Calculated properties

| Compound | Symmetry | Theory | Calculated max. energy gap near E$_{F}$ [eV] | Calculated energy of the lowest unoccupied state relative to the highest occupied state [eV] |
|---|---|---|---|---|
| Mg$_{3}$CdZn$_{2}$O$_{6}$ | P$\bar{4}$m2 | HSE | 2.534 | 2.534 |